| Formula | Space group | System | Functional | Result |
|---|---|---|---|---|
| silver | - | (311)-cut slab, ca. 10 Å thick | hybrid DFT (HSE06) | density of states within about 0.2 eV of the Fermi level 0.231 states/eV per atom |
| Fe2GeSi | P4/mmm | - | DFT (r2SCAN) | density of states within about 0.2 eV of the Fermi level 0.185 states/eV per atom; shear modulus (Hill average) 78.85 GPa; Young's modulus (Hill average) 212.6 GPa; elastic constant C11 433.2 GPa; elastic constant C12 131.1 GPa; elastic constant C13 141.5 GPa |
| MgLa2Zn | P4/mmm | (110) surface, 10.7 Å film | DFT (r2SCAN) | density of states within about 0.2 eV of the Fermi level 0.862 states/eV per atom |
| Rh3Ni | I4/mmm | - | optPBE-vdW | density of states within about 0.2 eV of the Fermi level 1.562 states/eV per atom; mean Fermi velocity 3.040 10⁵ m/s; spin polarisation near the Fermi level -1.66 %; largest spin moment on one atom 0.273 μB |